Calculated properties

crystal; space group; system; functional; N(E) within ~0.2 eV of E_F [states/eV per atom]
Zr3TiBi2P2; P3m1; -; r2SCAN+SOC; 0.313
La-Au-Ag compound La₂AuAg₃; Pmm2, no. 25; at 4 GPa; OFR2; 0.848